We ran r²SCAN on the cesium silver aluminum fluoride Cs2AgAlF6 in R-3m and found that its bulk modulus is 44 GPa.
We ran r²SCAN+U on the barium manganese oxide Ba8Mn8O23 in Amm2 and found that its bulk modulus is 99 GPa.
When the copper mercury telluride CuHgTe2 in I-42d is calculated with r²SCAN, the bulk modulus is 50 GPa.
When the lithium barium telluride Li2BaTe2 in P-3m1 is calculated with r²SCAN, the bulk modulus is 28 GPa.